Be on Al's site next to Mg on Al's site in wurtzite AlN (P63mc) (charge -1, spin 1/2, about Cs symmetry, nucleus: Al with 4 N at 1.87 to 1.90 Å, 1.9 Å from the atom with the most spin, mean of 2 alike) was studied in PBEsol on HSE06 geometries, where its ²⁷Al nuclear quadrupole coupling constant (NQCC) equals 3.17 MHz and its spin-up minus spin-down electron count in the atom's Voronoi cell equals 0.000 electrons.
Within DD-PBE0 on HSE06 geometries, Ca on Al's site next to Y on Al's site in α-Al2O3 (R-3c) (charge 0, spin 1/2, about C1 symmetry, nucleus: Al with 6 O at 1.84 to 1.98 Å, 1.98 Å from the atom with the most spin) is found to have a ²⁷Al nuclear quadrupole coupling constant (NQCC) of 6.72 MHz and a spin-up minus spin-down electron count in the atom's Voronoi cell of 0.000 electrons.